Computed values

With RPBE//rev-vdW-DF2, we obtain for Al(N(CH3)2)(Me-amd)* → Al(N(CH3)2)* + Me-amd* on the Al/Sc-terminated Al3Sc(111) surface (Me-amd: N,N'-dimethylacetamidinate) (remark: DFT didn't follow the whole path) an activation barrier relative to the adsorbed reactant of 1.31 eV.
Calculations on the reaction SiH2OCH(CH3)2* → CH3CH(CH3)O* + SiH2* on Si-terminated C49-TiSi2(021) (axes a < c < b) with r²SCAN+rVV10//rev-vdW-DF2 (remark: the same calculation in rev-vdW-DF2 missed its lab check) yield an activation barrier relative to the adsorbed reactant of 0.30 eV.
Calculations on the elementary step CHCHCHCC* + * → CCHCHCC* + H* on Ru(10-11) with r²SCAN+rVV10//rev-vdW-DF2 (remark: the same calculation in rev-vdW-DF2 missed its lab check) yield an activation barrier relative to the adsorbed reactant of 0.38 eV.
Calculations on the dissociation of adsorbed Al(C2H5)3Br into adsorbed Al(C2H5)2Br and C2H5 on the Al-terminated Al3Ti(110) surface with rev-vdW-DF2 (remark: this method missed its lab check; only an estimate, as no saddle converged; a reactant or product has no intact minimum) yield an activation barrier relative to the adsorbed reactant of 0.32 eV.
With optB88-vdW//rev-vdW-DF2, we obtain for the reaction Mo(NH3)F4* → Mo(NH2)F4* + H* on Mo/N-terminated β-Mo2N(001) (remark: the same calculation in rev-vdW-DF2 missed its lab check) an activation barrier relative to the adsorbed reactant of 1.10 eV.
Calculations on the reaction CH2NH* → CH2* + NH* on Mo/Si-terminated tetragonal MoSi2(110) with RPBE//rev-vdW-DF2 yield an activation barrier relative to the adsorbed reactant of 1.36 eV and a TS energy vs. gas-phase reactant of 0.12 eV.
With RPBE//rev-vdW-DF2, we obtain for the elementary step CH3NC(CH3)NC* + * → CH2NC(CH3)NC* + H* on Ir(111) an activation barrier relative to the adsorbed reactant of 0.67 eV.
Calculations on cyclo[CCHCHCHCHCH]* → cyclo[CCCHCHCHCH]* + H* on Mo(110) with optB88-vdW//rev-vdW-DF2 (remark: the same calculation in rev-vdW-DF2 missed its lab check) yield an activation barrier relative to the adsorbed reactant of 0.90 eV.
Calculations on the reaction AlF2* → AlF* + F* on Al-terminated Al3Ta(110) with rev-vdW-DF2 (remark: this method missed its lab check; the top lies below the separated reactants or products) yield an activation barrier relative to the adsorbed reactant of 0.67 eV.
With r²SCAN+rVV10//rev-vdW-DF2, we obtain for the elementary step Al(CH3)2Cl* + * → Al(CH3)2* + Cl* on Cu(111) (remark: the same calculation in rev-vdW-DF2 missed its lab check) an activation barrier relative to the adsorbed reactant of 0.25 eV and a TS energy vs. gas-phase reactant of -1.12 eV.
Calculations on the reaction SiH2SiH2* → 2 SiH2* on Si-terminated Mo5Si3(110) with rev-vdW-DF2 (remark: this method missed its lab check; the saddle has no imaginary mode on a rigid slab) yield an activation barrier relative to the adsorbed reactant of 0.25 eV.
With RPBE//rev-vdW-DF2, we obtain for the reaction SiCH3* → CH3* + Si* on Si-terminated ZrSi2(021) (axes c < a < b) an activation barrier relative to the adsorbed reactant of 1.85 eV.
Calculations on the elementary step CHCHCHCHCHCH* + * → CHCHCHCHCHC* + H* on Rh(111) with RPBE//rev-vdW-DF2 yield an activation barrier relative to the adsorbed reactant of 0.48 eV.
Calculations on the decomposition CH3C(CH2)OH* → CH3C(CH)OH* + H* over MnP-structured RhSi (011), Si termination, axes b < a < c with rev-vdW-DF2 (remark: this method missed its lab check) yield an activation barrier relative to the adsorbed reactant of 0.67 eV and a TS energy vs. gas-phase reactant of -0.43 eV.
Calculations on Al(CH2CHCH2)(CH3)(ads) → Al(CH2CHCH2)(ads) + CH3(ads) on mixed-terminated (Al/Co) CoAl(110) with RPBE//rev-vdW-DF2 yield an activation barrier relative to the adsorbed reactant of 1.13 eV.
With RPBE//rev-vdW-DF2, we obtain for the reaction SiF3N(CH3)2* → SiF2N(CH3)2* + F* on Si-terminated PtSi(011) (axes b < a < c) (remark: the reactant is unbound in this method, so this means little) an activation barrier relative to the adsorbed reactant of 0.59 eV.